Formula, Symmetry, Case, Method, Remark, Result
wollastonite (CaSiO3), P-1, "N on O's site, site 2i at 0.27 0.32 0.28", hybrid DFT (HSE06), -, (2+/+) thermodynamic transition level above the valence band edge 0.63 eV; (2+/+) thermodynamic transition level below the conduction band edge 6.03 eV; (+/0) thermodynamic transition level above the valence band edge 1.42 eV; (+/0) thermodynamic transition level below the conduction band edge 5.24 eV; (0/-) thermodynamic transition level above the valence band edge 2.78 eV; (0/-) thermodynamic transition level below the conduction band edge 3.88 eV
CaF2, Fm-3m, Mg on Ca's site, r2SCAN with HSE06 band edges, further charges may be stable, (0/2-) thermodynamic transition level above the valence band edge 9.23 eV; (0/2-) thermodynamic transition level below the conduction band edge 0.22 eV
alpha-Al2O3, -, zinc–lanthanum complex (ZnAl–LaAl), hybrid DFT (HSE06), the host may rearrange around La_Al–Zn_Al(+2), (2+/+) thermodynamic transition level above the valence band edge 0.39 eV; (2+/+) thermodynamic transition level below the conduction band edge 7.72 eV
YAB (YAl3(BO3)4), R32, "N on O's site, site 9e at 0.41 0 0.5", DD-RSH-CAM, -, (0/-) thermodynamic transition level above the valence band edge 4.33 eV; (0/-) thermodynamic transition level below the conduction band edge 5.31 eV
MgCoBO4, Pnma, cobalt-site vacancy (VCo), r2SCAN with HSE06 band edges, -, (2-/3-) thermodynamic transition level above the valence band edge 3.64 eV; (2-/3-) thermodynamic transition level below the conduction band edge 0.76 eV
Li4Ca2MgSi2N6, C2/m, substitutional chromium impurity at the magnesium site (CrMg), r2SCAN with HSE06 band edges, further charges may be stable, (3+/2+) thermodynamic transition level above the valence band edge 0.53 eV; (3+/2+) thermodynamic transition level below the conduction band edge 4.06 eV; (2+/+) thermodynamic transition level above the valence band edge 0.61 eV; (2+/+) thermodynamic transition level below the conduction band edge 3.98 eV; (+/0) thermodynamic transition level above the valence band edge 1.47 eV; (+/0) thermodynamic transition level below the conduction band edge 3.12 eV
C8H12Br2O4, P21/c, bromine-site vacancy (VBr), DD-RSH-CAM, -, (+/0) thermodynamic transition level above the valence band edge 3.52 eV; (+/0) thermodynamic transition level below the conduction band edge 4.72 eV; (0/-) thermodynamic transition level above the valence band edge 6.17 eV; (0/-) thermodynamic transition level below the conduction band edge 2.08 eV
BiRhSe, P213, substitutional fluorine impurity at the selenium site (FSe), hybrid DFT (HSE06), further charges may be stable, (+/0) thermodynamic transition level above the valence band edge 0.68 eV; (+/0) thermodynamic transition level below the conduction band edge 0.02 eV
wolframite-type MgMoO4, -, native molybdenum interstitial (Mo(i)), r2SCAN with HSE06 band edges, further charges may be stable, (2+/+) thermodynamic transition level above the valence band edge 2.75 eV; (2+/+) thermodynamic transition level below the conduction band edge 1.20 eV; (+/0) thermodynamic transition level above the valence band edge 3.03 eV; (+/0) thermodynamic transition level below the conduction band edge 0.92 eV
Ba2Sn, Pnma, substitutional boron impurity at the tin site (BSn), hybrid DFT (HSE06), -, (2+/+) thermodynamic transition level above the valence band edge 0.04 eV; (2+/+) thermodynamic transition level below the conduction band edge 0.32 eV
Cd3BeSe4, P-43m, substitutional vanadium impurity at the cadmium site, hybrid DFT (HSE06), -, (+/0) thermodynamic transition level above the valence band edge 1.20 eV; (+/0) thermodynamic transition level below the conduction band edge 0.92 eV
AgIn5Se8, P-42m, native selenium interstitial (Se(i)), hybrid DFT (HSE06), further charges may be stable, (2+/0) thermodynamic transition level above the valence band edge 0.39 eV; (2+/0) thermodynamic transition level below the conduction band edge 0.79 eV
InGaZnO4, P2/m, "vacancy–tungsten complex (VZn–WIn), an ordered alloy", hybrid DFT (HSE06), -, (2+/+) thermodynamic transition level above the valence band edge 0.36 eV; (2+/+) thermodynamic transition level below the conduction band edge 2.63 eV; (+/0) thermodynamic transition level above the valence band edge 2.75 eV; (+/0) thermodynamic transition level below the conduction band edge 0.23 eV
double perovskite Sr2InNbO6, P21/c, "substitutional fluorine impurity at the oxygen site (FO), site 4e at 0.26 0.73 0.46", hybrid DFT (HSE06), further charges may be stable, (+/0) thermodynamic transition level above the valence band edge 4.45 eV; (+/0) thermodynamic transition level below the conduction band edge 0.83 eV
AuAsOS, P21, "substitutional nitrogen impurity at the oxygen site (NO), site 2a at 0.3 0.63 0.62", hybrid DFT (HSE06), -, (0/-) thermodynamic transition level above the valence band edge 0.91 eV; (0/-) thermodynamic transition level below the conduction band edge 1.95 eV
wurtzite GaN, P63mc, Sc on Ga's site next to interstitial F, hybrid DFT (HSE06), Sc_Ga–F_i(+1) can rearrange into a lower defect; Sc_Ga–F_i can rearrange into a lower defect; the host may rearrange around Sc_Ga–F_i(+1), (+/-) thermodynamic transition level above the valence band edge 0.59 eV; (+/-) thermodynamic transition level below the conduction band edge 2.61 eV
ScVTe2O8, P21/c, antisite tellurium on the vanadium sublattice (Te(V)), hybrid DFT (HSE06), -, (+/-) thermodynamic transition level above the valence band edge 2.24 eV; (+/-) thermodynamic transition level below the conduction band edge 1.75 eV; (-/2-) thermodynamic transition level above the valence band edge 2.50 eV; (-/2-) thermodynamic transition level below the conduction band edge 1.49 eV
Mg2ZnSe2S, Cmc21, substitutional lithium impurity at the zinc site (LiZn), DD-RSH-CAM, further charges may be stable, (+/0) thermodynamic transition level above the valence band edge 0.42 eV; (+/0) thermodynamic transition level below the conduction band edge 3.97 eV; (0/-) thermodynamic transition level above the valence band edge 0.86 eV; (0/-) thermodynamic transition level below the conduction band edge 3.53 eV
ZnSb2O6, P42/mnm, Li on Zn's site, r2SCAN with HSE06 band edges, further charges may be stable, (0/-) thermodynamic transition level above the valence band edge 0.57 eV; (0/-) thermodynamic transition level below the conduction band edge 2.19 eV
Sc2(SeO3)2(SeO4), P21/c, "substitutional carbon impurity at the oxygen site (CO), site 4e at 0.27 0.72 0.88", r2SCAN with HSE06 band edges, -, (-/2-) thermodynamic transition level above the valence band edge 3.88 eV; (-/2-) thermodynamic transition level below the conduction band edge 1.79 eV
Bi2SiO5, Cmc21, Si vacancy, r2SCAN with HSE06 band edges, -, (4+/3+) thermodynamic transition level above the valence band edge 0.27 eV; (4+/3+) thermodynamic transition level below the conduction band edge 3.75 eV; (0/-) thermodynamic transition level above the valence band edge 1.89 eV; (0/-) thermodynamic transition level below the conduction band edge 2.13 eV
TlDySe2, R-3m, Tl vacancy, hybrid DFT (HSE06), 4f levels left out, (0/-) thermodynamic transition level above the valence band edge 0.00 eV; (0/-) thermodynamic transition level below the conduction band edge 1.70 eV
Al3BC3, P63cm, "substitutional silicon impurity at the boron site (SiB), site 4b at 1/3 2/3 0.26", r2SCAN with HSE06 band edges, further charges may be stable, (+/-) thermodynamic transition level above the valence band edge 1.15 eV; (+/-) thermodynamic transition level below the conduction band edge 1.43 eV; (-/2-) thermodynamic transition level above the valence band edge 2.22 eV; (-/2-) thermodynamic transition level below the conduction band edge 0.35 eV; (2-/3-) thermodynamic transition level above the valence band edge 2.26 eV; (2-/3-) thermodynamic transition level below the conduction band edge 0.31 eV
β-Ca3Al2N4, -, "substitutional lithium impurity at the calcium site (LiCa), site 4e at 0 0.1 0.25", r2SCAN with HSE06 band edges, -, (0/-) thermodynamic transition level above the valence band edge 0.52 eV; (0/-) thermodynamic transition level below the conduction band edge 3.23 eV